formula, case, method, remark, result
amorphous InGaZnO4 of low density (5.53 g/cm³), "O atom (bonded to 2 In, 1 Ga and 1 Zn; 2.96 Å from the defect) at interstitial H (charge -1; as H on metal; nearest metals In at 1.9 Å, In at 2.3 Å, Ga at 3.2 Å, In at 3.2 Å and In at 3.3 Å)", HSE06 on r2SCAN geometries, such values missed their lab check; a learned potential made the glass; usually not the lowest form at this charge, quadrupole coupling C_Q of ¹⁷O -2.25 MHz
"In-Ga-Zn oxide (amorphous, 1:1:4 metal atomic ratio)", "O atom (bonded to 1 In and 3 Zn; 2.99 Å from the defect) at an O vacancy (charge 0; the missing O was bonded to 4 Zn; nearest metals Zn at 1.5 Å, Zn at 1.8 Å, Zn at 1.9 Å, Zn at 3.2 Å and Zn at 3.3 Å)", HSE06 on r2SCAN geometries, such values missed their lab check; a learned potential made the glass, quadrupole coupling C_Q of ¹⁷O 4.16 MHz
"In-Ga-Zn oxide (amorphous, 1:3:2 metal atomic ratio)", "O atom (bonded to 1 In and 2 Ga at 1.88 to 2.17 Å), defect-free quenched configuration #3", LAK on r2SCAN geometries, such values missed their lab check; a learned potential made the glass, quadrupole coupling C_Q of ¹⁷O 2.94 MHz
amorphous In-Ga-Zn oxide (In:Ga:Zn = 2:2:1), "O atom (bonded to 2 In and 2 Ga at 1.90 to 2.28 Å), defect-free, quenched sample 6", HSE06 on r2SCAN geometries, such values missed their lab check; a learned potential made the glass, quadrupole coupling C_Q of ¹⁷O 2.73 MHz
amorphous ternary oxide containing gallium and zinc in a mole ratio of 1 to 5, "O atom (bonded to 3 Zn; 3.86 Å from the defect) at an O vacancy (charge +2; the missing O was bonded to 4 Zn; nearest metals Zn at 1.9 Å, Zn at 2.4 Å, Zn at 2.7 Å, Zn at 2.8 Å and Ga at 3.1 Å)", r²SCAN, such values missed their lab check; a learned potential made the glass; includes a lasting rearrangement of the glass, quadrupole coupling C_Q of ¹⁷O 4.86 MHz; field-gradient asymmetry η 0.20
"In-Ga-Zn oxide (amorphous, 4:1:1 metal atomic ratio)", "O atom (bonded to 1 Ga and 3 Zn; 2.57 Å from the defect) at interstitial H (charge -1; as H on metal; nearest metals Zn at 1.7 Å, Ga at 1.7 Å, Zn at 2.3 Å, Zn at 2.7 Å and Ga at 3.1 Å)", r²SCAN, such values missed their lab check; a learned potential made the glass; usually not the lowest form at this charge, quadrupole coupling C_Q of ¹⁷O -1.55 MHz; field-gradient asymmetry η 0.62
amorphous In-Ga-Zn oxide (In:Ga:Zn = 5:1:3), "O atom (bonded to 2 In and 2 Zn; to 3 In and 2 Zn without the defect; 3.24 Å from the defect) at an O vacancy (charge +2; the missing O was bonded to 1 In, 1 Ga and 2 Zn; nearest metals Zn at 2.0 Å, Zn at 2.3 Å, In at 2.6 Å, Ga at 2.9 Å and Ga at 3.2 Å)", r²SCAN, such values missed their lab check; a learned potential made the glass; includes a lasting rearrangement of the glass, quadrupole coupling C_Q of ¹⁷O 1.88 MHz; field-gradient asymmetry η 0.33
amorphous In-Zn oxide (In:Zn = 1:3), "O atom (bonded to 1 In and 3 Zn at 1.95 to 2.19 Å), defect-free, quenched sample 1", HSE06 on r2SCAN geometries, such values missed their lab check; a learned potential made the glass, quadrupole coupling C_Q of ¹⁷O 3.27 MHz